Simulation summary

[rev-vdW-DF2] WMo2Nb3B6 [C2]: DOS within ~0.4 eV of EF = 0.368 states/eV per atom
[DFT-PBEsol] Zn3Mg2SSe4 [R3m], +1.6% isotropic strain within the (10-10) plane: calculated electronic band gap = 1.37 eV